Simulation summary

When a freestanding sheet of CdI2-type HfSe₂ (2 layers thick) is calculated with DFT (PBE), the electron affinity is 4.99 eV. We ran DFT (PBE) on the (112̄0) facet of lead sulfide (PbS) (space group P6₃mc, #186) (4.1 Å thick) and found that its electron affinity is 3.07 eV. In the lab, PbS (Fm-3m) shows an electron affinity of 4.6 eV (300 K). When a Ge-on-In substitution (GeIn) in a sheet of indium sulfide (InS) (5.56% Ge-doped) is calculated with HSE06 hybrid DFT, the electron affinity is 4.35 eV. When the (001) facet of B1 AlN (18.2 Å thick) is calculated with DFT (PBEsol), the electron affinity is 1.37 eV. In the lab, AlN (P63mc) shows an electron affinity of 1.9 eV.